Calculated properties

With HSE06+D3, we obtain for a two-dimensional structure of ordered Sn<sub>0.5</sub>Ge<sub>0.5</sub>SSe (Cm) (thickness 1 layer) a mean nearest-neighbour (NN) spacing of 2.495 angstrom, an out-of-plane distance between the outermost atoms of 2.967 angstrom, a lattice constant a of 3.610 angstrom and a lattice parameter b of 6.266 angstrom.

Calculations on substitutional Pb on the Ir site in a sheet of IrSF (1 out of 12) with HSE12s (remark: doubtful) yield an ionization potential (IP) of 6.1 eV.

Calculations on Mg<sub>4</sub>YPt<sub>5</sub> (P4/mmm) with mBEEF (remark: doubtful: it includes the strain energy of another functional's geometry) yield an E<sub>f</sub> of -1.0 eV atom⁻¹.

With r2SCAN+rVV10, we obtain for substitutional P on the O site in BaB<sub>2</sub>GeO<sub>6</sub> (R-3) (1 out of 24) a substitution energy of 7.0 eV.

Calculations on Pt<sub>2</sub>B (P6<sub>3</sub>/mmc) with MS-PBEl yield an average DOS within approximately ±0.4 eV of the Fermi level of 0.503 states/eV per atom.

With DFT (PBEsol), we obtain for HfZr2MoC4 (C2/m) a minimum nearest-neighbour distance of 2.218 angstrom.

Calculations on substitutional Se on the I site in FrIBrCl (R3m) (1 out of 8) with MS-B86bl yield a net spin magnetic moment per cell of 0.999 μ_B and a largest on-site spin moment of 0.449 μ_B.

Calculations on the (111) face of Cu<sub>3</sub>Zn (Pm-3m) (4.2-Å-thick slab) with DFT (PBEsol) (remark: doubtful) yield a WF of 4.6 eV.

With HSE06 hybrid DFT, we obtain for substitutional Y on the Sc site (next to 12 Ga) in Sc<sub>3</sub>Cu<sub>2</sub>Ga<sub>9</sub> (Immm) (dopant: Y, 16.7%) an average DOS within approximately ±0.4 eV of the Fermi level of 0.289 states/eV per atom.

With r2SCAN meta-GGA, we obtain for the (110) face of Ir<sub>3</sub>Pt (P4/mmm) (7.7-Å-thick slab) an average DOS within approximately ±0.2 eV of the Fermi level of 1.262 states/eV per atom.

Calculations on substitutional Rh on the Co site in MgLa<sub>2</sub>CoO<sub>6</sub> (R-3) (1 out of 4) with r2SCAN meta-GGA yield a net spin magnetic moment per cell of 4 μ_B and a largest on-site spin moment of 0.782 μ_B.

Calculations on ordered Cd<sub>1.5</sub>Hg<sub>0.5</sub>GeTe<sub>4</sub> (C2) with r2SCAN meta-GGA yield a harmonic average of the effective mass of holes over crystal directions of 0.272 m0 and a mixing enthalpy with respect to I-42m Hg<sub>2</sub>GeTe<sub>4</sub> and I-42m Cd<sub>2</sub>GeTe<sub>4</sub> of 0.635 meV/atom.

With PET-OMat-S (machine-learned potential), we obtain for a neutral Cu-on-Ni antisite (next to 3 Cu and 9 Ni) in Ni3Cu (C2/m) (36-atom cell, Cu-rich) a ΔE<sub>f</sub> of 0.1 eV.

With SevenNet-0 (machine-learned potential), we obtain for SnIr<sub>2</sub>O<sub>6</sub> (C2/m) (remark: doubtful: it includes the strain energy of another functional's geometry) an E<sub>f</sub> of -0.9 eV atom⁻¹.

Calculations on substitutional Fe on the Mn site in H<sub>4</sub>MnPO<sub>5</sub>F (P-1) (1 out of 4) with r2SCAN+rVV10 yield a net spin magnetic moment per cell of 19 μ_B and a largest on-site spin moment of 4.426 μ_B.

With DFT-LDA, we obtain for the (100) surface of KAuCl2 (C2/m) (12.2 Å film) a computed smallest valence-to-conduction band gap at the same k-point of 3.619 eV.